## Cs2PbCdCl6 (P4/mmm)
SevenNet-0 (machine-learned potential) results
ΔE_f: -1.57 eV atom⁻¹

## BaSrZr2O6 (I-42m), Ta-on-Zr substitution (Ta_Zr), 1 in 8
LDA results
remark: doubtful
total magnetic moment per cell: 0.002 μ_B
maximum spin magnetic moment on a single atom: 0.000 μ_B

## TiTaMo6 (P4/mmm), Mg-on-Ti substitution (Mg_Ti), 1 in 4
PBE results
density of electronic states g(E) within roughly 0.4 eV on either side of the Fermi level: 0.719 states/eV per atom

## (111)-oriented Cu3Au-type Pt3Zn surface, 8.9 Å film
LDA results
average nearest-neighbor distance: 2.683 angstrom
slab thickness d between the centres of the outermost atoms: 6.752 angstrom
shortest interatomic contact: 2.673 angstrom